Computed values

We ran MACE-MPA-0 (machine-learned potential) on Si6C3SnGe2 in Cm, #8 and found that its bulk modulus B is 110 GPa. We ran DFT-PBE on a TiSiC2(11-20) slab in R3m, #160 (9.6 Å slab) and found that its mean nearest-neighbour (NN) spacing is 1.901 angstrom, its separation of the film's two opposite outermost atomic planes is 8.250 angstrom and its shortest interatomic distance d_min is 1.814 angstrom.